First-principles data

crystal; symmetry; method; remark; largest site-resolved magnetic moment [μ_B]; saturation magnetic polarisation Js [T]; min(E_non-FM) − EFM [meV per magnetic atom]
GdWO4Br; P-1, No. 2; r2SCAN+U; the magnetic order is undecided; 6.87; 0.00; 0.0